DFT results

HgMg2SeTe2 in C222 by BLYP (remark: doubtful: it includes the strain energy of another functional's geometry) => formation energy -0.75 eV/atom
NaLiGeTeO6 in R3 by PBE0 => theoretical band gap 5.94 eV
ZrTeS4 in P2/m by vdW-DF-cx (remark: doubtful) => electron effective mass 0.47 m_e
CH3Br in P2_1/c by PBEsol+D3(BJ) => hole mass (harmonic mean over directions) 2.563 m_e
lithium cobalt tin sulfide Li4CoSn2S7 in C2 by DFT (PBEsol) => volume 20.9 Å³/atom
cobalt boride Co2B in I4/mcm, ε_biax = +2.4% in the (001) plane, all other strains zero by DFT (PBEsol) => energy relative to the unstrained cell 20.10 meV/atom, mean in-plane stress, positive in tension 14.72 GPa
Sc8BiSbTe6 in Fmm2, -1% uniaxial deformation along [010] by DFT (r2SCAN) => lattice constant a 8.450 Å, lattice constant b 13.47 Å, lattice constant c 14.62 Å, density 5.808 g/cm³, mean distance to the nearest neighbour 2.941 Å, shortest distance from Bi to its first shell of neighbours 2.970 Å
ordered Hf0.5Zr0.5N in R-3m by revTPSS (remark: doubtful: it includes the strain energy of another functional's geometry) => energy relative to the P-6m2 structure -44.66 meV/atom
cobalt nickel germanide CoNi3Ge2 in P3m1, at the lattice parameters of PtNi3Ge2 by DFT (PBEsol) => mean distance to the nearest neighbour 2.407 Å, mean distance from the Co site to its first shell of neighbours 2.574 Å
bismuth nickel oxide BiNiO3 in R3c, -1% uniaxial deformation along [0001] by DFT (r2SCAN) => energy relative to the unstrained cell 0.639 meV/atom, uniaxial stress, positive in tension -1.545 GPa
potassium titanium tungsten nitride K2TiWN4 in I-4 by PBEsol0+SOC => bulk modulus 64 GPa
nickel tantalum chloride NiTa2Cl12 in P-1, uniaxial ε_[100] = -3.6%, ε⊥ = 0 by PBEsol+DMFT => largest lasting moment of a d shell in the paramagnet 1.859 μB, largest instantaneous moment of a d shell 1.900 μB